compound & system & method & remark & result \\
\hline
gaseous B(OEt)3 & name: triethoxyborane (TEB) & ωB97X-D3(BJ) & - & centre-to-ligand B–O distance 1.369 Å; O–B–O angle 120 degrees \\
Ge:Sn (Fd-3m, [Sn] = 3.4×10²⁰ cm⁻³, 0.781% of Ge sites) & periodic array of neutral dopants, at the undoped r2SCAN lattice, site symmetry -43m & DFT (r2SCAN) & not checked against measurements & average bond length around Sn 2.583 Å; off-site displacement of the tin atom 0.00 Å; mean radius R$_1$ of the replaced atom's first coordination shell in the dopant-free host 2.458 Å \\